DFT results

With HLE17, we obtain for N2 S1 Se1 Sr5 (space group Cm) an orientationally averaged effective hole mass (harmonic average) of 2.614 m₀.
Calculations on TaRh2Al (space group P4/mmm) (-2% uniaxial strain along [110]) with DFT-HSE06 yield a V/N of 14.2 A^3/atom.